r2SCAN+SOC run on LaYGaGe [C2, no. 5] finished: atomic volume = 25.4 Å^3/atom
PBEsol+DMFT run on MnCoZn4 [P4/mmm, no. 123], -2% [100] uniaxial strain finished: maximum long-time d-shell magnetic moment in the paramagnetic phase = 2.754 μB, maximum short-time (τ = 0) d-shell moment = 3.076 μB
PBEsol+U run on NiYScSiO6 [R3, no. 146] finished: largest atomic spin magnetic moment = 1.730 μB
HSE06+BSE run on ilmenite-type ZnGeO3, under biaxial strain of -2.4% in the (0001) plane finished: n at 589 nm including e–h interaction = 1.963
SevenNet-0 (machine-learned potential) run on SrTeF6 [Fm-3m, no. 225] finished: atomic volume = 23.1 Å^3/atom
r2SCAN+D4 run on NaCuC2 [P4/mmm, no. 123], +1% [100] uniaxial strain finished: atomic volume = 16.9 Å^3/atom
PBEsol run on ZrO2 [P4_2/nmc, no. 137] finished: lowest optical phonon frequency at Γ (imaginary shown as negative) = 117.5 cm⁻¹, mean phonon thermal conductivity κph at a temperature of 300 K = 5.627 W/(m K), κ_lat ⊥ c at 300 K = 6.290 W/(m K), c-axis lattice thermal conductivity at 300 K = 4.300 W/(m K), directionally averaged lattice thermal conductivity at 300 K without isotope scattering = 5.647 W/(m K) [measured: thermal conductivity = 3 W/(m K) (tetragonal, ceramic, yttria-stabilised (Y-TZP)), thermal conductivity = 2.5 W/(m K) (tetragonal, ceramic, 293 K, Y2O3-stabilised (Y-TZP))]
vdW-DF run on PtCu2Al [P4/mmm, no. 123] finished: lowest optical phonon frequency at Γ (imaginary shown as negative) = 100.3 cm⁻¹
LDA run on Pt2AgAu [P2/m] finished: bulk modulus B0 = 231 GPa
LDA run on SrPb4Se2S3 [Immm, no. 71] finished: formation energy per atom = -0.91 eV atom⁻¹
PBEsol run on RuSi [Pnma, no. 62] finished: density of states N(E) averaged over approximately EF ± 0.2 eV = 0.654 states/eV per atom
PBEsol run on FeIn [Pm-3m, no. 221] finished: density of states N(E) averaged over approximately EF ± 0.2 eV = 1.263 states/eV per atom, mean magnitude of the group velocity on the Fermi surface = 3.037 10⁵ m/s, spin polarization ratio near the Fermi energy = -68.47 %, largest atomic spin magnetic moment = 2.101 μB